DFT results

Formula	Space group	Case	Functional	Result
hexagonal trivanadium tetrasulfide	P6_3/m	(0001) facet, terminated by V3S4 over V3S4	r2SCAN meta-GGA	directionally averaged tensile surface stress -0.2 N/m
LaxSc1−xVO4 (x = 0.125)	I4_1/amd	disordered solid solution	r2SCAN meta-GGA	formation energy per atom -3.14 eV per atom